First-principles data

Calculations on the (CH3)3CNH2* → CH3C(CH2)(CH3)NH2* + H* step on ruthenium(0001) carrying 3.1 preadsorbed N,N'-dimethylacetamidinate (Me-amd) ligands per nm² (1.59 nm² cell, Me-amd: N,N'-dimethylacetamidinate) with rev-vdW-DF2 yield a C–H distance in the transition state, breaking bond of 1.51 angstrom, an abs(ν_imag) at the TS, rigid slab of 1000 cm-1, a net Bader charge of the adsorbate at the transition state of -0.14 e and an E_ZPE(TS) − E_ZPE(IS) of -0.14 eV.